cubic TmAu(111)/rhombohedral Ba3As2O8(0001) by r²SCAN+rVV10 (remark: this method failed a lab check: work of separation) -> work of separation 0.87 J/m²
1:2 ordered perovskite Ba3MgNb2O9(11-20)/rock-salt TmN(100) by r²SCAN+rVV10 -> work of separation 0.98 J/m², shortest distance across 2.27 Å, interface dipole -0.23 eV
C49 ZrSi2(010)/cubic CdS(100) by r²SCAN+rVV10 (remark: this method failed a lab check: work of separation) -> work of separation 1.79 J/m²
P6/mmm YCu5(0001) on Pnnm RuP2(010) by r²SCAN+rVV10 (remark: this method failed a lab check: work of separation) -> work of separation 3.00 J/m²
Pt(111) deposited on TaN-terminated tungsten carbide-type TaN(10−11) by r²SCAN+rVV10 (remark: this method failed its lab check) -> work of separation 3.65 J/m², work of adhesion (at most twice the metal's surface energy) 3.65 J/m², contact angle 43 degrees
Pnnm In4Te3(010) on P-4m2 CdZnTe2(100) [zincblende (110)] by r²SCAN+rVV10 -> work of separation 0.31 J/m², shortest distance across 2.96 Å, interface dipole -0.33 eV
Nb(110) deposited on TiAl-terminated Ti3AlC(111) by r²SCAN+rVV10 -> work of separation 4.51 J/m², work of adhesion (at most twice the metal's surface energy) 4.51 J/m², contact angle 35 degrees, spacing 2.31 Å
hexagonal VB2(10-11)/orthorhombic CoB(110) by r²SCAN+rVV10 -> work of separation 3.84 J/m², shortest distance across 1.69 Å, contact potential -0.58 eV
hcp Os(0001)/hexagonal Ti2AlC(0001) by r²SCAN+rVV10 -> work of separation 5.79 J/m², shortest distance across 2.55 Å, contact potential 0.72 eV
hexagonal MoC(11-20)/orthorhombic AlGaN2(100) [wurtzite (11-20)] by r²SCAN+rVV10 (remark: this method failed a lab check: work of separation) -> work of separation 2.66 J/m²
orthorhombic Zr3N4(100)/trigonal Er2O2Se(0001) by r²SCAN+rVV10 -> work of separation 1.68 J/m², shortest distance across 2.05 Å, interface dipole 0.08 eV
antiperovskite Sr3BiN(110)/tetragonal InGaSb2(100) [zincblende (110)] by r²SCAN+rVV10 -> work of separation 0.73 J/m², shortest distance across 2.14 Å, interface dipole -2.81 eV
P-3m1 La2O2Se(01-11) on Cc Ga2Se3(010) by r²SCAN+rVV10 -> work of separation 0.57 J/m², shortest distance across 1.90 Å, interface dipole -1.31 eV
monoclinic NbSb2(20-1)/orthorhombic NbB(111) by r²SCAN+rVV10 -> work of separation 2.39 J/m², shortest distance across 2.39 Å, contact potential 0.57 eV
tetragonal AgAlSe2(110)/orthorhombic LaAsTe(001) by r²SCAN+rVV10 -> work of separation 0.80 J/m², shortest distance across 2.64 Å, interface dipole 1.03 eV
C2/m Y2Si2O7(110) on P63/mmc InSe(0001) by r²SCAN+rVV10 -> work of separation 0.37 J/m², shortest distance across 2.98 Å, interface dipole 0.23 eV
I4/mmm Sr2TiO4(001) on P63/mmc MoSe2(0001) by r²SCAN+rVV10 -> work of separation 0.44 J/m², shortest distance across 3.23 Å, interface dipole -0.67 eV
cubic Ni3Ge(111)/tetragonal TeO2(101) by r²SCAN+rVV10 (remark: this method failed a lab check: work of separation) -> work of separation 1.02 J/m²
hexagonal Tc(0001)/rhombohedral GeTe(11-20) by r²SCAN+rVV10 (remark: this method failed a lab check: work of separation) -> work of separation 2.56 J/m²
fcc Cu(110)/cubic BeSe(110) by r²SCAN+rVV10 (remark: this method failed a lab check: work of separation) -> work of separation 1.14 J/m²
tetragonal Hf3Si2(100)/tetragonal CuAlS2(101) by r²SCAN+rVV10 (remark: this method failed a lab check: work of separation) -> work of separation 2.33 J/m²
cubic SrPd2(111)/tetragonal CuAl2(110) by r²SCAN+rVV10 -> work of separation 2.16 J/m², shortest distance across 2.41 Å, contact potential -1.58 eV
rock-salt HoAs(100)/hexagonal LaGa2(10-12) by r²SCAN+rVV10 -> work of separation 1.20 J/m², shortest distance across 2.49 Å, contact potential 0.00 eV
hexagonal Pd2Ge(10-10)/hexagonal CdS(11-20) by r²SCAN+rVV10 (remark: this method failed a lab check: work of separation) -> work of separation 1.09 J/m²